Simulation summary

Y2GaSi2 (space group P4/mbm) by PBEsol -> N(E) within ~0.4 eV of EF 0.360 states/eV per atom
Ba₃LaSn₂O₉ (space group P3̄m1, No. 164) by HSE06 -> N(E) within ~0.4 eV of EF 0.634 states/eV per atom